{"formula": "monoclinic hafnium oxide", "case": "complex formed by sulfur incorporated on the oxygen sublattice and the hydrogen interstitial (S_O–Hᵢ), most favourable atomic arrangement for each defect charge", "xc": "r²SCAN", "remark": "not checked against measurements", "relaxation volume in charge state +3 with the Fermi level at the valence band maximum [Å3]": 8.8, "relaxation volume ΔV_rel of the +3 charge state, Fermi energy at the conduction band edge [Å3]": 11.4, "strain derivative of the defect formation energy, dE_f/dε, for biaxial tension in the (001) plane, q = +3, E_F at the VBM [meV/%]": -214, "dE_f/dε (uniaxial stress ∥ [100], tensile ε > 0, q = +3, E_F = E_VBM) [meV/%]": 2}
{"formula": "4H-silicon carbide", "case": "complex formed by gallium incorporated on the silicon sublattice and a vacant carbon site (GaSi–VC), most favourable atomic arrangement for each defect charge", "xc": "DD-r²SCAN", "remark": "not checked against measurements", "relaxation volume in charge state -1 with the Fermi level at the valence band maximum [Å3]": 1.6, "relaxation volume ΔV_rel of the -1 charge state, Fermi energy at the conduction band edge [Å3]": 1.1, "strain derivative of the defect formation energy, dE_f/dε, for biaxial tension in the (001) plane, q = -1, E_F at the VBM [meV/%]": 22, "lowest slope of formation energy vs. tensile strain among defect orientations, uniaxial stress along [100], charge -1, Fermi level at the valence band maximum [meV/%]": -61, "upper limit over orientations of the formation energy vs. tensile strain slope, uniaxial stress along [100], charge -1, Fermi energy at the valence band edge [meV/%]": 83}
{"formula": "corundum (alumina)", "case": "complex formed by hafnium incorporated on the aluminum sublattice and zirconium incorporated on the aluminum sublattice (HfAl–ZrAl), most favourable atomic arrangement for each defect charge", "xc": "DD-r²SCAN", "remark": "not checked against measurements", "defect relaxation volume for q = 0 [Å3]": 22.6, "slope of the defect formation energy versus biaxial strain in the (001) plane (tensile positive) for charge state 0 [meV/%]": -765, "strain derivative of the defect formation energy under uniaxial tension along [100], charge state 0 [meV/%]": -270}
{"formula": "monoclinic ZrO2", "sg": "P21/c", "case": "F on O's site next to Sc on Zr's site, in its lowest form at each charge", "xc": "HSE06", "remark": "not checked against measurements", "defect relaxation volume for q = 0 [Å3]": -0.3, "slope of the defect formation energy versus biaxial strain in the (001) plane (tensile positive) for charge state 0 [meV/%]": 13, "strain derivative of the defect formation energy under uniaxial tension along [100], charge state 0 [meV/%]": -7}
{"formula": "wurtzite GaN", "sg": "P63mc", "case": "Fe on Ga's site next to O on N's site, in its lowest form at each charge", "xc": "HSE06", "remark": "not checked against measurements", "defect relaxation volume for q = 0 [Å3]": 2.7, "slope of the defect formation energy versus biaxial strain in the (001) plane (tensile positive) for charge state 0 [meV/%]": -68, "rate of change of the formation energy with uniaxial-stress tensile strain along [100], q = 0, lowest value over orientations [meV/%]": -25, "highest slope of formation energy vs. tensile strain among defect orientations, uniaxial stress along [100], charge 0 [meV/%]": -22}
{"formula": "B4 zinc oxide", "case": "complex formed by sulfur incorporated on the oxygen sublattice and sulfur incorporated on the oxygen sublattice (SO–SO), most favourable atomic arrangement for each defect charge", "xc": "DD-r²SCAN", "remark": "not checked against measurements", "relaxation volume in charge state +2 with the Fermi level at the valence band maximum [Å3]": 28.5, "relaxation volume ΔV_rel of the +2 charge state, Fermi energy at the conduction band edge [Å3]": 33.4, "strain derivative of the defect formation energy, dE_f/dε, for biaxial tension in the (001) plane, q = +2, E_F at the VBM [meV/%]": -206, "lowest slope of formation energy vs. tensile strain among defect orientations, uniaxial stress along [100], charge +2, Fermi level at the valence band maximum [meV/%]": -97, "upper limit over orientations of the formation energy vs. tensile strain slope, uniaxial stress along [100], charge +2, Fermi energy at the valence band edge [meV/%]": 25}